Calculated properties

crystal  symmetry  method  result
Nb3AlC2  P63/mmc  DFT-PBEsol  net spin moment 0.00 Bohr magnetons per atom
Sr2Bi2O2S3  C2/m  DFT-HSE06  calculated energy gap 2.04 eV